compound; case; theory; remark; E_seg of Lu from mid-film, negative = favorable [eV per Lu]
substrate-free HfO2 film with a thickness of 6 cation layers, cut parallel to the (100) plane of the polar Pca21 crystal; polar axis c, 1×2 cell, bare, doped with 2 Lu for Hf and 1 O vacancy per 51 Å² cell, dopants in the outermost cation layer; one-shot HSE06 on r²SCAN+rVV10 orbitals and geometries; "the same calculation in r2SCAN+rVV10 missed its lab check; the doped film is only metastable; the doped film is only metastable with the dopants in the middle; includes a rearrangement of a face with the dopants in the middle"; -0.378
free-standing (101) slab of tetragonal (P42/nmc) Hf0.5Zr0.5O2 with 6 cation layers; indexed on a 3.6 × 3.6 × 5.2 Å cell, Hf and Zr in alternate planes, bare, doped with 2 Lu for Hf and 1 O vacancy per 45 Å² cell, dopants in the outermost cation layer; r²SCAN+rVV10; "this method missed its lab check; the doped film is only metastable; the doped film is only metastable with the dopants in the middle; includes a rearrangement of a face with the dopants in the middle"; -0.441
m-ZrO2 (001) slab in vacuum (P21/c, 6 cation layers); 2×1 cell, bare, doped with 2 Lu for Zr and 1 O vacancy per 54 Å² cell, dopants in the second cation layer; r²SCAN on r²SCAN+rVV10 geometries; "the same calculation in r2SCAN+rVV10 missed its lab check; includes a move of the O vacancy to the surface; the doped film is only metastable with the dopants in the middle"; -0.442